Calculated properties

crystal & symmetry & system & method & remark & result \\
\hline
SmRh$_{2}$Si$_{2}$ & Fmmm & - & PBEsol+U & doubtful: the run may have ended in a false, metastable or unconverged electronic or spin state & density of states within about 0.4 eV of the Fermi level 0.405 states/eV per atom; spin polarisation near the Fermi level 13.53 % \\
AsP3 & P-1 & - & rVV10 & - & formation energy 0.03 eV per atom \\
(100) BaCuAlSi$_{2}$ surface & I$\bar{4}$m2 & 8.7 Å slab & hybrid DFT (HSE06) & doubtful: it includes the strain energy of another functional's geometry & surface energy 0.85 J/m² \\
CdSn$_{4}$Se$_{5}$ & I4/m & - & DFT (PBEsol) & - & lowest optical phonon at the zone centre (negative if imaginary) 17.71 cm⁻¹ \\
Zr$_{3}$Au$_{2}$Zn$_{4}$ & - & slab cut parallel to the (001) plane, ~14 Å slab cut parallel to {10-11} of the hexagonal parent structure, with Hg occupying the outermost Zn sites & hybrid DFT (HSE06) & - & density of states within about 0.2 eV of the Fermi level 0.468 states/eV per atom \\
(11$\bar{2}$0) In$_{3}$AlO$_{6}$ surface & P$\bar{6}$m2 & 3.4 Å slab & HISS & - & calculated smallest direct gap 4.054 eV \\
rhombohedral bismuth iron oxide & - & Ga dopant on a Fe site (Ga$_{Fe}$), on 1 of 8 sublattice sites & r2SCAN+rVV10 & - & net spin moment of the cell 5 μB; largest spin moment on one atom 3.904 μB \\
Sc$_{3}$As$_{2}$S & - & slab cut parallel to the (10$\bar{1}$0) plane, parent-cubic {211} orientation, thickness of about 10 Å, with replacement of the outermost scandium by bismuth & DFT (r2SCAN) & - & density of states within about 0.2 eV of the Fermi level 0.248 states/eV per atom \\
Hf$_{3}$O & P6$_{3}$22 & - & SG4 & - & density of states within about 0.4 eV of the Fermi level 0.552 states/eV per atom \\
RuNiSi & Pnma & - & MACE-MPA-0 (machine-learned potential) & - & elastic Debye temperature 505.5 K \\
BaNb6AgO9 & Cm & close pair & hybrid DFT (HSE06) & - & density of states within about 0.4 eV of the Fermi level 0.150 states/eV per atom \\
ZrCrMo5P4 & Amm2 & - & DFT (r2SCAN) & - & net magnetic moment 0.24 μB per atom \\